Computed values

According to HSE06@PBE, InNbO₄ (indium orthoniobate) (space group Cmmm) (+3.6% biaxial strain in (010), no Poisson relaxation) has a computed lowest direct band-gap energy E_dir of 3.750 eV.

At the DFT (PBE) level, NbRu₂Al (space group P4/mmm) (uniaxially strained by +1.2% along [100]) shows a D(E) averaged from about 0.2 eV below to about 0.2 eV above EF of 0.313 states/eV per atom, an energy relative to the unstrained structure of 1.778 meV per atom and a stress along the uniaxial loading direction (positive for tension) of 3.402 GPa.

According to HSEsol, LaY₂AlO₆ (space group P3m1) (using the LaY₂ScO₆ cell parameters) has a computed energy band gap of 4.33 eV.

At the PBE+D3 level, ZnSnN2 (space group R3m) shows an average volume per atom of 13.8 Å^3/atom.

At the DFT (PBEsol) level, Pb₃ZrTi₂O₉ (space group Pmm2) (uniaxially strained by +0.75% along [100]) (remark: doubtful) shows a CBM effective mass of 1.05 m₀.

At the PET-OMat-S (machine-learned potential) level, InGaSbAs (space group R3m) shows an E_form of -0.16 eV per atom.

According to rSCAN, Ca₂TiMoO₆ (space group I4/m) (remark: doubtful: it includes the strain energy of another functional's geometry) has an E_form of -3.04 eV per atom.

According to MACE-MPA-0 (machine-learned potential), PtCuAl₂ (space group P2/m) (+1.5% (001) biaxial strain) has an energy relative to the unstrained structure of 4.834 meV per atom and a mean in-plane stress (negative in compression) of 3.487 GPa.

At the DFT (PBEsol) level, CuSnO3 (space group R32) shows a D(E) averaged from about 0.2 eV below to about 0.2 eV above EF of 0.504 states/eV per atom, a spin polarization ratio near the Fermi energy of -96.51 % and a maximum spin magnetic moment on a single atom of 0.612 μB.

At the DFT (PBEsol) level, GaAlBN₃ (space group P3m1) shows an average volume per atom of 9.3 Å^3/atom.

At the DFT (PBE) level, BaPbRu₂O₆ (space group I4̄2m) shows a crystallographic density Dx of 8.209 g/cm3, a mean NN distance of 2.152 Å, a lattice parameter a of 5.663 Å, a unit-cell parameter c of 8.108 Å and an avg. NN distance at the Ba site (8 neighbors) of 2.783 Å.

At the LAK level, Cs₂NaAlCl₆ (space group Fm3̄m) shows an average volume per atom of 26.9 Å^3/atom.

According to PET-OMat-S (machine-learned potential), CrGaO3 (space group R32) (+2.25% biaxial strain in the (0001) plane) has an average volume per atom of 10.5 Å^3/atom.

At the DFT (PBE) level, ZrTi2TaVN5 (space group Imm2) (-1.5% uniaxial strain along [001]) shows a lattice parameter a of 3.094 Å, a lattice parameter b of 4.363 Å, a unit-cell parameter c of 15.11 Å, a crystallographic density Dx of 7.958 g/cm3, a mean NN distance of 2.136 Å and a d_min(Ta–first shell) of 2.149 Å.

At the HSE06 hybrid DFT level, a two-dimensional crystal of NiClBr shows a maximum spin magnetic moment on a single atom of 1.589 μB.

According to DFT (PBEsol), TaPtAl₂ (space group Pmc2₁) (uniaxially strained by +1% along [001]) has a lattice parameter a of 4.517 Å, a lattice parameter b of 5.647 Å, a unit-cell parameter c of 4.910 Å, a crystallographic density Dx of 11.40 g/cm3, a mean NN distance of 2.717 Å and a d_min(Ta–first shell) of 2.746 Å.